Formula & Symmetry & Case & Method & Remark & Result \\
\hline
3C-SiC (F-43m) at a substitutional P doping level of 7.6×10²⁰/cm³ (1.56% of C sites) & - & periodically doped with neutral impurities, r2SCAN cell parameters from before doping, excluding SOC & HSE06 on r2SCAN geometries & this method missed its lab check & computed E$_{g}$(charged) − E$_{g}$(neutral) for the undoped host with as many extra electrons in jellium -0.034 eV; optical effective mass m*$_{opt}$ of the dopant-free host with as many extra electrons and a uniform neutralizing background 0.332 m_e; intraband plasma frequency of the pure host at equal electron doping with a homogeneous neutralizing background 1.77 eV \\
GaN(0001) surface with 3/4 ML OH and 1/4 ML H$_{2}$O atop Ga, after substitution of F for 5.7 OH per nm² & - & reaction OH(surface) + HF(g) → F(surface) + H2O(g), in-plane supercell area: 1.05 nm2 & rev-vdW-DF2//r2SCAN+rVV10 & not checked against measurements; the polar slab has an unscreened field; the starting surface has a lower form & integral reaction energy at this coverage, averaged from zero coverage -0.23 eV; ΔE$_{r}$ averaged over the coverage interval starting at 2.9 nm⁻² and ending at this coverage -0.18 eV \\
Ruddlesden-Popper Sr2TiO4 with 2 Zr for Ti in 4 formula units & - & lowest arrangement found, stress-free, space group P21/c, the ideal Ruddlesden-Popper cell's axes a ≤ b, single domain at 0 K and fixed strain & r2SCAN+rVV10 with PBEsol's Born charges and ε∞ & this method missed its lab check & relative permittivity ε$_{r}$ in the b direction from the D–E chord between ±1 MV/cm 39.7; field-induced polarization along b at 1 MV/cm 3.43 μC/cm2; energy-storage density W at E = 1 MV/cm (E ∥ b) 1.71 J/cm³ \\
gas-phase reaction Al(NMe2)(OiPr)2 → Al(NMe2)(OiPr) + OiPr & - & - & PBE0-D3(BJ) & not checked against measurements & bond dissociation enthalpy at 298 K 457.4 kJ/mol; reaction entropy change at 298 K, 1 bar 194 J/(mol K) \\
wurtzite AlN alloyed with Mg and Ta at 25% and 12.5% of the cation sites, respectively & - & (0001)-oriented film at -1% biaxial strain, single Al$_{30}$Mg$_{12}$Ta$_{6}$N$_{48}$ special quasirandom structure, monodomain & r²SCAN & not checked against measurements & e33 1.67 C/m2; e31 -0.59 C/m2; e15 -0.33 C/m2; effective e$_{31}$ of a clamped film -1.29 C/m2 \\
zincite (zinc monoxide) & - & Br-on-O substitution, defect charge of +1 & r²SCAN & - & average Bader charge of 4 Zn atoms 2.5 Å from the defect center 1.22 e; average Bader charge of 11 O atoms 3.3 Å from the defect center -1.27 e; q$_{Bader}$(Zn) for one atom 3.3 Å from the defect center 1.29 e \\
In$_{2}$O$_{3}$ (amorphous) & - & O atom (neighbours In at 2.10 Å (which has 4 O), In at 2.14 Å (6 O), In at 2.17 Å (5 O), In at 2.52 Å (6 O); 2.51 Å from the defect) at an O vacancy holding one H (charge 0; as H on metal; the missing O was bonded to 3 In; nearest metals In at 1.6 Å, In at 2.1 Å, In at 2.4 Å, In at 3.1 Å and In at 3.8 Å) & LAK on r2SCAN geometries & not checked against measurements; a learned potential made the glass; this form is never the stable one in HSE06 & isotropic ¹⁷O hyperfine constant a$_{iso}$ -64.9 MHz; principal ¹⁷O HFCC (smallest in magnitude) -54.1 MHz; ¹⁷O hyperfine coupling A$_{yy}$ (intermediate-magnitude principal value) -54.6 MHz; principal ¹⁷O hyperfine coupling constant of largest magnitude -86.0 MHz \\
GaN, layered hexagonal, buckling suppressed by constraint, Sc dopant on 41.7% of cation sites & - & on a wurtzite-phase (0001) template at 0% epitaxial strain, single quasirandom Ga$_{28}$Sc$_{20}$N$_{48}$ supercell & r²SCAN & not checked against measurements & a-axis length 3.337 angstrom; lattice constant c 4.816 angstrom \\
Pca2₁ Hf$_{0.5}$Zr$_{0.5}$O$_{2}$ with 3.12% Be on cation sites, compensated by vacancies on 1.56% of O sites & - & Zr$_{16}$Hf$_{15}$BeO$_{63}$ SQS (one configuration), (111) film, in-plane strain +2% biaxial, single domain, long axis labelled 1, polarization axis labelled 3 with its sense taken from the fluorite parent & DFT-LDA & not checked against measurements & elastic stiffness C$_{44}$ 78 GPa; elastic stiffness C$_{55}$ 66 GPa; elastic stiffness C$_{66}$ 102 GPa \\
(0001)-oriented β-Si$_{3}$N$_{4}$ with 6.0 NH$_{2}$ and 6.0 NH surface species per nm² & - & band of the symmetric N-H stretch of NH2 bonded to Si (one mode per cell) at the reacting site before the step N-HfCl3* + NH3 → N-HfCl2(NH2)* + HCl (earlier: HfCl4 binds at N-H and loses Cl as HCl), slab model with a cell area of 1.5 nm² & r2SCAN+rVV10 & not checked against measurements & IR band intensity per simulation cell (electric field along the surface normal) 3.1 km/mol \\
RuCpEt(CO)2 adsorbed on bare Co(0001) & - & coverage 0.68 per nm², intact & r2SCAN+rVV10 & the program warned about an electronic state & length of the shortest adsorbate-to-surface Ru-Co bond 2.79 angstrom; length of the shortest adsorbate-to-surface C-Co bond 1.84 angstrom; length of the shortest adsorbate-to-surface O-Co bond 2.08 angstrom; largest Ru-C bond length change, adsorbed minus free molecule 0.132 angstrom; largest C-O bond length change, adsorbed minus free molecule 0.098 angstrom; largest change in C–C bond distance upon adsorption 0.014 angstrom \\
electron-impact ion-pair formation from gas-phase Ti(CF$_{3}$)Cl$_{3}$ producing TiCl$_{3}$⁻ and CF$_{3}$⁺ & - & - & r2SCAN-D4//ωB97X-D3(BJ) & not checked against measurements & 0 K thermochemical threshold energy 9.40 eV \\
CH$_{3}$C(C)CC(CH$_{3}$)CO adsorbed on the Ru (10$\bar{1}$1) facet & - & - & r2SCAN+rVV10//rev-vdW-DF2 & the same calculation in rev-vdW-DF2 missed its lab check & energy of formation from CH$_{4}$(g), H$_{2}$O(g) and H$_{2}$(g) 5.58 eV \\
cubic copper & Fm$\bar{3}$m, No. 225 & B bound to a monovacancy, B at a site neighboring 12 Cu & r2SCAN+rVV10 on rescaled r2SCAN geometries & not checked against measurements & interstitial B–vacancy binding energy without zero-point correction (positive = attractive) 1.26 eV; zero-point-corrected vacancy binding energy E$_{bind}$ of interstitial B (ZPE from r2SCAN, positive when binding is favorable) 1.35 eV \\
N on O's site in amorphous In-Ga-Zn oxide (In:Ga:Zn = 3:1:1) & - & at an O site originally bonded to Ga at 1.83 Å, In at 2.07 Å, In at 2.20 Å & HSE06 (relaxed in HSE06) & a learned potential made the glass; not checked against measurements, and a related check on crystals missed; one site in one model & correlation energy U 0.43 eV \\
the aqueous cleavage of the Si-N bond of Si(NH2)(OH)2-NHSiH3 (a cluster model of silicon nitride) by water & - & 3 further explicit waters, in pure water, associative path & ωB97M-V/SMD//B3LYP-D4 & this method missed its lab check & ΔG of the product complex vs. separated reactants (25 °C) -33.3 kJ/mol \\
bare α-Al$_{2}$O$_{3}$ (0001) substrate & - & N atom (bonded to H and 2 C, and to Al of the surface) of intact adsorbed HNMe2, surface coverage 0.73 nm⁻² & PBEsol ΔSCF on r2SCAN+rVV10 geometries & not checked against measurements & core-level N 1s binding-energy shift (relative to N bonded to H and 2 C in gaseous HNMe2) 1.44 eV \\
bare amorphous InGaZnO$_{4}$ substrate & - & C atom (bonded to 2 H, C and Al, and to Zn of the surface) of intact adsorbed AlEt3, surface coverage 0.86 nm⁻² & PBEsol ΔSCF on r2SCAN+rVV10 geometries & its lab check passed, but had no case like this; one small patch, and a learned potential made the glass; at best metastable, as a reacted form is lower & E$_{B}$(C 1s) (adsorbate-free surface E$_{vac}$ = 0, calibrated to one experimental line) 290.21 eV \\
reaction Ta(CH$_{3}$)* + H* → Ta* + CH$_{4}$* on Si-terminated TaSi$_{2}$(10$\bar{1}$2) & - & - & r2SCAN+rVV10//rev-vdW-DF2 & this method puts whole depositions too far uphill & ΔE of reaction with adsorbates at infinite separation 0.84 eV \\
bare monoclinic HfO2(-111) & - & C atom (bonded to 3 H and N; one of 5 alike) of intact adsorbed HfCp(NMe2)3, coverage 0.76 per nm² & HSE06 ΔSCF on r2SCAN+rVV10 geometries & not checked against measurements & C 1s CLS (reference: C bonded to 3 H and 1 N in CpHf(NMe2)3 gas) -0.54 eV \\
MoO$_{2}$(NH$_{2}$)Br* decomposition to MoO$_{2}$(NH)Br* + H* over Mo/N-terminated β-Mo$_{2}$N(001) & - & - & rev-vdW-DF2 & this method puts whole depositions too far uphill; the program warned about an electronic state & ΔE of reaction with adsorbates at infinite separation 0.42 eV \\
pristine Ir(111) & - & C atom (in C6H5CoO; bonded to H, 2 C and Co; one of 5 alike) of the adsorbed product of the step CoCp(CO)2 → Co(C5H5)(CO)* + CO*, surface coverage 0.98 nm⁻² & RPBE ΔSCF on r2SCAN+rVV10 geometries & not checked against measurements; the product may have lower forms & core-level C 1s binding-energy shift (relative to C bonded to H, 2 C and Co in gaseous CoCp(CO)2, after adding the adsorbate-free surface's work function) -1.25 eV \\
Sr in place of Al at the 180° domain wall on (11-20) in wurtzite AlN & - & the armchair inversion boundary, charge -1, one defect per 107 Å² of wall, wall moving held flat & PBEsol on r2SCAN+rVV10 geometries & not checked against measurements & DW migration barrier, defect-free, same wall area 1.873 eV \\
isolated neutral Ca–Ni diatomic system & - & unrestricted formalism, lowest electronic state obtained & scalar-relativistic LDA & unlike r2SCAN's & 2M_S at R = 0.4 Å 0.00 \\